DFT results

* Nb2HfC3 (space group C2/m): SevenNet-l3i5 (machine-learned potential) formation energy -0.72 eV per atom